First-principles data

transition-state theory on rev-vdW-DF2//r2SCAN+rVV10 (no better than guessing on published processes) gives the initial uptake of MoCl5 after the inhibitor (dimethylamino)trimethylsilane (100 Pa; a layer with a one-molecule gap in each cell wherever it stays) on TiN(111) with a monolayer of O occupying the next N sites and an H:O ratio of 1:3 in that layer, versus amorphous SiO2 with 4.1 OH per nm² (under 10 Pa of precursor) (remark: this method missed its lab check on sticking probabilities; first steps on ideal surfaces, not a film's selectivity; one patch of a glass that a learned potential made; the slab has a lower form; this approach missed its lab check on selectivity; uptake on oxidised TiN is rough) a log10 of the uptake rate on oxidised TiN over that on SiO2 (250 °C) of 8.4.